Simulation summary

Q: What does Boltzmann equation in PET-MAD, on a structure that the potential relaxed and DFT didn't give for K2SrMgI6 (Cmc21) (temperature: 300)?
A: The mean lattice thermal conductivity at 300 K by the Boltzmann equation in a learned potential is 0.22 W/(m K), the lattice thermal conductivity in its best direction at 300 K by the Boltzmann equation in a learned potential is 0.26 W/(m K), the lattice thermal conductivity in its worst direction at 300 K by the Boltzmann equation in a learned potential is 0.20 W/(m K), the ratio of the best direction's lattice thermal conductivity to the worst's at 300 K by the Boltzmann equation in a learned potential is 1.35, the mean lattice thermal conductivity with one isotope of each element at 300 K by the Boltzmann equation in a learned potential is 0.23 W/(m K) and the mean width of the phonons, as a share of their frequency, at 300 K by the Boltzmann equation in a learned potential is 7.8 %.

Q: What does Boltzmann equation in PET-MAD, on a structure that the potential relaxed and DFT didn't give for Mg₂ZnF₆ (No. 150) (temperature: 300)?
A: The mean lattice thermal conductivity at 300 K by the Boltzmann equation in a learned potential is 5.68 W/(m K), the lattice thermal conductivity in its best direction at 300 K by the Boltzmann equation in a learned potential is 5.89 W/(m K), the lattice thermal conductivity in its worst direction at 300 K by the Boltzmann equation in a learned potential is 5.27 W/(m K), the ratio of the best direction's lattice thermal conductivity to the worst's at 300 K by the Boltzmann equation in a learned potential is 1.12, the mean lattice thermal conductivity with one isotope of each element at 300 K by the Boltzmann equation in a learned potential is 5.75 W/(m K) and the share of the heat-carrying phonons' scattering that is by four-phonon collisions at 300 K by the Boltzmann equation in a learned potential is 5 %.

Task: estimate the Boltzmann equation in PET-MAD, on a structure that the potential relaxed and DFT didn't result for LiZn₂ScS₄ (No. 164) (temperature: 300).
Answer: mean lattice thermal conductivity at 300 K by the Boltzmann equation in a learned potential 2.70 W/(m K), lattice thermal conductivity in its best direction at 300 K by the Boltzmann equation in a learned potential 3.39 W/(m K), lattice thermal conductivity in its worst direction at 300 K by the Boltzmann equation in a learned potential 1.32 W/(m K), ratio of the best direction's lattice thermal conductivity to the worst's at 300 K by the Boltzmann equation in a learned potential 2.58, mean lattice thermal conductivity with one isotope of each element at 300 K by the Boltzmann equation in a learned potential 2.74 W/(m K) and mean width of the phonons, as a share of their frequency, at 300 K by the Boltzmann equation in a learned potential 6.5 %

Task: estimate the Boltzmann equation in PET-OMAD, on a structure that the potential relaxed and DFT didn't result for ScOCl (Pmmn) (temperature: 300).
Answer: mean lattice thermal conductivity at 300 K by the Boltzmann equation in a learned potential 7.14 W/(m K), lattice thermal conductivity in its best direction at 300 K by the Boltzmann equation in a learned potential 12.99 W/(m K), mean lattice thermal conductivity with one isotope of each element at 300 K by the Boltzmann equation in a learned potential 7.24 W/(m K), mean width of the phonons, as a share of their frequency, at 300 K by the Boltzmann equation in a learned potential 3.7 %, share of the lattice thermal conductivity that is tunnelling between modes at 300 K by the Boltzmann equation in a learned potential 2 % and share of the heat-carrying phonons' scattering that is by four-phonon collisions at 300 K by the Boltzmann equation in a learned potential 15 %

Task: estimate the Boltzmann equation in PET-MAD, on a structure that the potential relaxed and DFT didn't result for Nb₃SbS₆ (No. 8) (temperature: 300).
Answer: mean lattice thermal conductivity at 300 K by the Boltzmann equation in a learned potential 6.53 W/(m K), lattice thermal conductivity in its best direction at 300 K by the Boltzmann equation in a learned potential 9.51 W/(m K), lattice thermal conductivity in its worst direction at 300 K by the Boltzmann equation in a learned potential 1.85 W/(m K), ratio of the best direction's lattice thermal conductivity to the worst's at 300 K by the Boltzmann equation in a learned potential 5.13, mean lattice thermal conductivity with one isotope of each element at 300 K by the Boltzmann equation in a learned potential 6.58 W/(m K) and mean width of the phonons, as a share of their frequency, at 300 K by the Boltzmann equation in a learned potential 0.8 %

Task: estimate the Boltzmann equation in PET-MAD, on a structure that the potential relaxed and DFT didn't result for spinel MgRh₂O₄ (temperature: 300).
Answer: mean lattice thermal conductivity at 300 K by the Boltzmann equation in a learned potential 51.42 W/(m K), lattice thermal conductivity in its best direction at 300 K by the Boltzmann equation in a learned potential 51.42 W/(m K), lattice thermal conductivity in its worst direction at 300 K by the Boltzmann equation in a learned potential 51.42 W/(m K), ratio of the best direction's lattice thermal conductivity to the worst's at 300 K by the Boltzmann equation in a learned potential 1.00, mean lattice thermal conductivity with one isotope of each element at 300 K by the Boltzmann equation in a learned potential 51.68 W/(m K) and mean width of the phonons, as a share of their frequency, at 300 K by the Boltzmann equation in a learned potential 0.5 %

Q: What does Boltzmann equation in PET-MAD, on a structure that the potential relaxed and DFT didn't give for HgHfO3 (R-3c) (temperature: 300)?
A: The mean lattice thermal conductivity at 300 K by the Boltzmann equation in a learned potential is 6.46 W/(m K), the lattice thermal conductivity in its best direction at 300 K by the Boltzmann equation in a learned potential is 6.49 W/(m K), the lattice thermal conductivity in its worst direction at 300 K by the Boltzmann equation in a learned potential is 6.45 W/(m K), the ratio of the best direction's lattice thermal conductivity to the worst's at 300 K by the Boltzmann equation in a learned potential is 1.01, the mean lattice thermal conductivity with one isotope of each element at 300 K by the Boltzmann equation in a learned potential is 6.48 W/(m K) and the mean width of the phonons, as a share of their frequency, at 300 K by the Boltzmann equation in a learned potential is 2.5 %.

Task: estimate the Boltzmann equation in PET-MAD, on a structure that the potential relaxed and DFT didn't result for Rb2AgSb (Cmcm) (temperature: 300).
Answer: mean lattice thermal conductivity at 300 K by the Boltzmann equation in a learned potential 0.62 W/(m K), lattice thermal conductivity in its best direction at 300 K by the Boltzmann equation in a learned potential 0.70 W/(m K), lattice thermal conductivity in its worst direction at 300 K by the Boltzmann equation in a learned potential 0.49 W/(m K), ratio of the best direction's lattice thermal conductivity to the worst's at 300 K by the Boltzmann equation in a learned potential 1.41, mean lattice thermal conductivity with one isotope of each element at 300 K by the Boltzmann equation in a learned potential 0.62 W/(m K) and mean width of the phonons, as a share of their frequency, at 300 K by the Boltzmann equation in a learned potential 7.2 %

Q: What does Boltzmann equation in PET-MAD, on a structure that the potential relaxed and DFT didn't give for Ba2TiO4 (P21/c) (temperature: 300)?
A: The mean lattice thermal conductivity at 300 K by the Boltzmann equation in a learned potential is 1.19 W/(m K), the lattice thermal conductivity in its best direction at 300 K by the Boltzmann equation in a learned potential is 1.41 W/(m K), the lattice thermal conductivity in its worst direction at 300 K by the Boltzmann equation in a learned potential is 1.06 W/(m K), the ratio of the best direction's lattice thermal conductivity to the worst's at 300 K by the Boltzmann equation in a learned potential is 1.33, the mean lattice thermal conductivity with one isotope of each element at 300 K by the Boltzmann equation in a learned potential is 1.19 W/(m K) and the mean width of the phonons, as a share of their frequency, at 300 K by the Boltzmann equation in a learned potential is 4.8 %.

Q: What does Boltzmann equation in PET-MAD, on a structure that the potential relaxed and DFT didn't give for Rb₅TaCu₂P₄ (No. 2) (temperature: 300)?
A: The mean lattice thermal conductivity at 300 K by the Boltzmann equation in a learned potential is 0.47 W/(m K), the lattice thermal conductivity in its best direction at 300 K by the Boltzmann equation in a learned potential is 0.61 W/(m K), the lattice thermal conductivity in its worst direction at 300 K by the Boltzmann equation in a learned potential is 0.34 W/(m K), the ratio of the best direction's lattice thermal conductivity to the worst's at 300 K by the Boltzmann equation in a learned potential is 1.81, the mean lattice thermal conductivity with one isotope of each element at 300 K by the Boltzmann equation in a learned potential is 0.48 W/(m K) and the mean width of the phonons, as a share of their frequency, at 300 K by the Boltzmann equation in a learned potential is 4.0 %.

Task: estimate the Boltzmann equation in PET-MAD, on a structure that the potential relaxed and DFT didn't result for AlSiF₇ (No. 74) (temperature: 300).
Answer: mean lattice thermal conductivity at 300 K by the Boltzmann equation in a learned potential 4.99 W/(m K), mean lattice thermal conductivity with one isotope of each element at 300 K by the Boltzmann equation in a learned potential 5.00 W/(m K), mean width of the phonons, as a share of their frequency, at 300 K by the Boltzmann equation in a learned potential 1.9 %, share of the lattice thermal conductivity that is tunnelling between modes at 300 K by the Boltzmann equation in a learned potential 11 %, share of the heat-carrying phonons' scattering that is by four-phonon collisions at 300 K by the Boltzmann equation in a learned potential 14 % and free path beyond which half of the heat is carried at 300 K by the Boltzmann equation in a learned potential 13.8 nm

Task: estimate the Boltzmann equation in PET-MAD, on a structure that the potential relaxed and DFT didn't result for SrSc₂S₄ (No. 63) (temperature: 300).
Answer: mean lattice thermal conductivity at 300 K by the Boltzmann equation in a learned potential 2.85 W/(m K), lattice thermal conductivity in its best direction at 300 K by the Boltzmann equation in a learned potential 4.03 W/(m K), lattice thermal conductivity in its worst direction at 300 K by the Boltzmann equation in a learned potential 2.13 W/(m K), ratio of the best direction's lattice thermal conductivity to the worst's at 300 K by the Boltzmann equation in a learned potential 1.89, mean lattice thermal conductivity with one isotope of each element at 300 K by the Boltzmann equation in a learned potential 2.87 W/(m K) and mean width of the phonons, as a share of their frequency, at 300 K by the Boltzmann equation in a learned potential 2.1 %